DFT results

rev-vdW-DF2 predicts that a free-standing 2D crystal of monoclinic MoWS₃Se (Pm, no. 6) (1L nanosheet) (remark: doubtful) has a VBM depth below vacuum of 6.06 eV.

DFT-LDA predicts that a monoclinic AlSc₂Y₃N₆(010) slab (C2/m, no. 12) (film thickness 14.7 Å) has a VBM depth below vacuum of 3.16 eV.

HISS predicts that an orthorhombic NiTeO₄(110) slab (Imma, no. 74) (film thickness 8.5 Å) (remark: not the ground state) has a VBM depth below vacuum of 7.40 eV.

HSE06 hybrid DFT gives the (111) facet of K2PtCl6-type potassium hexachlorotitanate(IV) (film thickness 16.9 Å) a VBM depth below vacuum of 7.70 eV.

r2SCAN meta-GGA predicts that a rhombohedral B₂PSb(11-20) slab (R3m, no. 160) (film thickness 6.9 Å) has a VBM depth below vacuum of 5.29 eV.

HISS gives a monoclinic BiOsSe(010) slab (P2₁/c, no. 14) (film thickness 12.8 Å) a VBM depth below vacuum of 4.88 eV.

DFT (PBEsol) gives an orthorhombic CdBeSe₂(100) slab (Pna2₁, no. 33) (film thickness 10.1 Å) a VBM depth below vacuum of 5.87 eV.

HISS+SOC predicts that the (110) surface of Cs2SiH6 (Fm-3m) (5.9 Å film) has a VBM depth below vacuum of 5.17 eV.

HSEsol gives a sheet of InGaTe2 (P3m1) (2 layers) (remark: doubtful: this k-mesh is coarse for a metal) a VBM depth below vacuum of 5.39 eV.

r2SCAN meta-GGA predicts that a (110) thin film of MnSc₂Mg₂S₆ (≈10-Å-thick layer with the outermost S substituted by Se, indices in the ordered crystal's lattice basis) has a VBM depth below vacuum of 5.45 eV.

HSE06 hybrid DFT predicts that the (001) surface of RaPo (Fm-3m) (14.6 Å film) has a VBM depth below vacuum of 4.56 eV.

r2SCAN meta-GGA gives a (010) thin film of scandium orthoaluminate (≈8-Å-thick layer, indices in the ordered crystal's lattice basis) a VBM depth below vacuum of 5.65 eV.

r2SCAN meta-GGA predicts that a monoclinic Hg₃Se₂Te(010) slab (Cc, no. 9) (film thickness 13.3 Å) has a VBM depth below vacuum of 5.29 eV.

r2SCAN+SOC predicts that an orthorhombic Li₂RbF₃(100) slab (Immm, no. 71) (film thickness 5.8 Å) has a VBM depth below vacuum of 7.09 eV.

r2SCAN+D3(BJ)-ATM predicts that the (001) surface of K2TlCl3 (Immm) (6.7 Å film) has a VBM depth below vacuum of 5.03 eV.

DFT-LDA predicts that the (010) surface of Cs2AgNbS4 (Fddd) (17.6 Å film) has a VBM depth below vacuum of 4.73 eV.

r2SCAN meta-GGA gives a monoclinic AgLaCaTe₃(010) slab (P2₁/m, no. 11) (film thickness 10.8 Å) a VBM depth below vacuum of 5.02 eV.

HISS gives a (10-11) thin film of silicon(IV) oxide (~14 Å thick, outermost O replaced by Se) a VBM depth below vacuum of 7.18 eV.

HSE06 hybrid DFT predicts that an orthorhombic GaCdNO(100) slab (Pca2₁, no. 29) (film thickness 11.6 Å) has a VBM depth below vacuum of 5.93 eV.

HSE06 hybrid DFT gives an orthorhombic antimony thiophosphate(110) slab (C222₁, no. 20) (film thickness 10.9 Å) (remark: doubtful: the cells may differ in a second way, such as a distortion that only some of them made, so their differences needn't come from the stated change) a VBM depth below vacuum of 6.78 eV.

DFT (PBEsol) gives an orthorhombic Zn₂CdTe₃(010) slab (Imm2, no. 44) (film thickness 19.7 Å) a VBM depth below vacuum of 5.15 eV.

HISS gives an orthorhombic HgCd₃O₄(010) slab (Pmn2₁, no. 31) (film thickness 12.7 Å) a VBM depth below vacuum of 6.99 eV.

rSCAN predicts that a wolframite-type indium orthovanadate(001) slab (film thickness 9.8 Å) has a VBM depth below vacuum of 7.14 eV.

AM05 gives a scheelite-type yttrium vanadate(101) slab (film thickness 9.1 Å) a VBM depth below vacuum of 5.82 eV.

HSE12 gives a Bi-for-S substitution in a sheet of SnSSe (substitution level 1/12) (remark: doubtful) a VBM depth below vacuum of 6.37 eV.

HISS gives an orthorhombic cadmium diarsenide(110) slab (Pna2₁, no. 33) (film thickness 9.9 Å) a VBM depth below vacuum of 5.09 eV.

r2SCAN meta-GGA gives the (100) surface of LiVF6 (C2/m) (11.3 Å film) a VBM depth below vacuum of 10.28 eV.

rev-vdW-DF2 predicts that a free-standing 2D crystal of triclinic Sb₂SeTe₂ (P-1, no. 2) (2-layer) has a VBM depth below vacuum of 5.10 eV.

rVV10 gives a free-standing 2D crystal of monoclinic Sn₃Ge₂Se₁₀ (C2/m, no. 12) (1L nanosheet) a VBM depth below vacuum of 5.95 eV.

HISS predicts that the neutral Y vacancy in a sheet of yttrium triiodide (32-atom supercell) (remark: doubtful) has a VBM depth below vacuum of 6.75 eV.

r2SCAN+D3(BJ) gives the (110) surface of NaO3Cl (P213) (9.3 Å film) a VBM depth below vacuum of 6.79 eV.

HSE12s predicts that the (100) surface of KGdTe4 (P4/nbm) (6.7 Å film) has a VBM depth below vacuum of 5.41 eV.